{"compound": "CH3OH/Ru(0001) with 1.3 EtCp nm⁻² preadsorbed", "system": "1.59 nm² cell", "method": "rev-vdW-DF2", "minimum bond length from adsorbed-species oxygen to surface ruthenium [Å]": 2.28, "d(C–H) in the adsorbate [Å]": 1.10, "d(C–O) in the adsorbate [Å]": 1.45, "d(O–H) in the adsorbate [Å]": 0.98}
{"compound": "hydroxylated monoclinic HfO2(-111), with 2.3 terminal OH and 2.3 bridging OH per nm²", "system": "C atom (in C2H7OSi; bonded to 3 H and Si; one of 2 alike) of the adsorbed product of the step O-SiMe2(NMe2)* + H2O → O-SiMe2(OH)* + HNMe2 (earlier: SiMe2(NMe2)2 binds at O-H and loses NMe2 as HNMe2), coverage 0.76 per nm²", "method": "PBEsol ΔSCF on r2SCAN+rVV10 geometries", "remark": "its lab check passed, but had no case like this; the product may have lower forms", "C 1s binding energy (referenced to the vacuum level of the adsorbate-free surface, calibrated to one measured line) [eV]": 289.31}
{"compound": "F at the Rh Σ3 (111)[1-10] symmetric tilt GB (fcc)", "system": "one solute atom per 0.75 nm²", "method": "r²SCAN", "remark": "not checked against measurements; the host has moments that may be an artifact", "surface segregation energy from a substitutional site in bulk Rh, solute left at its as-cleaved site (negative if bound) [eV]": -2.75}
{"compound": "non-crystalline InGaZnO4 formed by cooling at 270 kelvin per picosecond", "system": "O atom (neighbours Ga at 1.89 Å (which has 4 O), Zn at 2.00 Å (3 O), In at 2.10 Å (6 O); 3.55 Å from the defect) at an O vacancy holding one H (charge -1; as H on metal; the missing O was bonded to 2 In and 2 Zn; nearest metals Zn at 1.8 Å, In at 2.1 Å, Zn at 2.1 Å, In at 2.4 Å and Ga at 3.3 Å)", "method": "LAK ΔSCF on r2SCAN geometries", "remark": "not checked against measurements; a learned potential made the glass; it may ionize in a larger cell; metals trap two of the electrons, and in HSE06 such forms are almost never as stable as charge +1; without the cell's charged background, about 0.2 eV higher per unit of positive charge", "ΔBE(O 1s) relative to the O mean in the defect-free film [eV]": -1.15}
{"compound": "porous organosilicate glass (SiCOH) with a CH3:Si ratio of 2:3 (Si27C18O45H54 model)", "system": "reaction Si-CH3 + HF → Si-F + CH4 of one molecule with one Si-CH3 bond, mean over 3 typical bonds", "method": "PBE0-D3(BJ) on r2SCAN+rVV10 geometries", "remark": "the same calculation in r2SCAN+rVV10 missed its lab check on reaction energies; the glass is a bond-switching model", "reaction energy ΔE (from the isolated molecule and bare glass, byproduct released as gas, negative if favorable) [eV]": -1.40}
{"compound": "Si28B24N54C8H10 model of amorphous SiBCN with 8 at.% hydrogen", "system": "reaction B-C + H2O → B-OH + H-C of one molecule with one B-C bond, at one 1.61 Å bond picked as typical, with the attacked B bonded to 2 N and 1 C, and the leaving C to 1 B and 3 Si at angles of 102°, 110° and 132° to the bond, with the molecule beside it, before it reacts", "method": "r2SCAN+rVV10", "remark": "the glass is a bond-switching model", "atoms-in-molecules (AIM) charge on the B undergoing attack [e]": 2.17, "net Bader charge on the departing C [e]": -2.75, "q_Bader(O of the molecule) [e]": -1.27, "AIM charge on the hydrogen atom being transferred [e]": 0.61}
{"compound": "bare Al(111) surface", "system": "surface Al atom (bonded to 9 Al, and to In of the adsorbate; 0.1 Å above the adsorbate-free surface's top heavy atom; one of 2 alike) beside reacted InMe3 (split into C2H6In (on Al) and CH3 (on Al)), coverage 0.91 per nm²", "method": "r2SCAN ΔSCF on r2SCAN+rVV10 geometries", "remark": "its lab check passed, but had no case like this; other products may be lower", "Al 2p3/2 BE (vs. EF, one-point calibration to experiment) [eV]": 72.51, "Al 2p3/2 binding energy shift relative to the substrate peak [eV]": -0.14, "Al 2p3/2 core-level shift excluding final-state screening, relative to the same line of the substrate [eV]": -0.08, "final-state (screening) contribution to the Al 2p3/2 binding energy shift from the substrate line [eV]": -0.06}
{"compound": "delta-Ni2Al3", "method": "r2SCAN+rVV10//rev-vdW-DF2", "formation energy from the elements [eV per atom]": -0.63, "expt.": "formation enthalpy -282.42 kJ/mol, or -0.58542 eV/atom (298 K)"}
{"compound": "first saddle point along the path for aqueous-phase Si–N cleavage by OH⁻ in a Si(NHSiH3)F2–NHSiH3 cluster representing silicon nitride", "system": "3 further explicit waters, etchant at 1 mol/L, associative path; at this point: Si-O forms and H transfer", "method": "ωB97M-V/SMD//B3LYP-D4", "Wiberg bond index of the Si–N bond to the leaving group": 0.81, "central Si atomic charge (IAO) [e]": 1.92, "intrinsic atomic orbital (IAO) charge of the departing nitrogen [e]": -1.20, "Si-O Wiberg bond order (forming bond)": 0.12}
{"compound": "interstitial oxygen in amorphous In2O3", "system": "at a site where it rests at charge 0 as a peroxide ion, with O bonded to In at 2.21 Å, In at 2.45 Å, In at 2.57 Å, and O bonded to In at 2.18 Å, In at 2.23 Å, Fermi level at the conduction band minimum, against ½O2", "method": "HSE06 (relaxed in HSE06)", "remark": "a learned potential made the glass; not checked against measurements, and a related check on crystals missed; one site in one model; the glass itself moved as HSE06 relaxed it", "energy required to form the defect in charge state 0 [eV]": 0.36, "energy required to form the defect in charge state -2 [eV]": -0.60}
{"compound": "an extra Al atom in phosphosilicate glass with one P to eight Si", "system": "charge +2, mean over cells' lowest sites", "method": "r²SCAN", "remark": "the glass is a bond-switching model; charge or spin leaves the guest in some cells", "Bader partial charge of aluminum [e]": 2.37, "net magnetic moment (spin) [Bohr magnetons]": 1}
{"compound": "bond scission in a free TiF(OH) molecule to form TiF and OH", "method": "r2SCAN-D4//ωB97X-D3(BJ)", "remark": "not checked against measurements", "D_0 [eV]": 5.17}
{"compound": "4H-silicon carbide", "space_group": "P63mc", "system": "Te–vacancy defect pair (Te_{Si}–V_{Si}), in the lowest form on its migration path", "method": "GGA-PBEsol", "remark": "a rival form or path lies close; the supercell may bias an open shell's anisotropy; not checked against measurements", "lowest eigenvalue of the elastic dipole tensor in charge state +1, with the Fermi level at the VBM (positive for lattice expansion) [eV]": -16.1, "middle of the three eigenvalues of the elastic dipole P, charge state q = +1, Fermi level pinned at the VBM, P > 0 for expansion [eV]": 0.4, "largest elastic dipole eigenvalue at charge +1, Fermi energy at the valence-band maximum (positive if the lattice expands) [eV]": 10.6}
{"compound": "the first transition state in the aqueous cleavage of the B-O bond of B(OH)2-OB(OH)2 (a cluster model of B2O3) by water", "system": "3 further explicit waters, in pure water, associative path; at this point: B-O forms", "method": "ωB97M-V/SMD//B3LYP-D4", "Wiberg bond index of the B–O bond to the leaving group": 0.83, "central B atomic charge (IAO) [e]": 0.92, "intrinsic atomic orbital (IAO) charge of the departing oxygen [e]": -0.76, "B-O Wiberg bond order (forming bond)": 0.32}
{"compound": "(2,4-dimethylpentadienyl)(ethylcyclopentadienyl)ruthenium adsorbed on Si(100)-(2×1), with one H on each dimer atom", "system": "coverage 0.85 per nm², intact", "method": "r2SCAN+rVV10", "minimum nonbonded Ru(ads)···H(surf) distance [Å]": 3.00, "largest change in Ru-C bond length on adsorption [Å]": 0.047, "largest change in C–C bond distance upon adsorption [Å]": -0.015}
{"compound": "the gas-phase reaction SiCl3OCH3 → SiCl3OCH2 + H", "method": "ωB97M-V//PBE0-D3(BJ)", "remark": "not checked against measurements", "reaction enthalpy at 298 K [kJ mol⁻¹]": 411.9}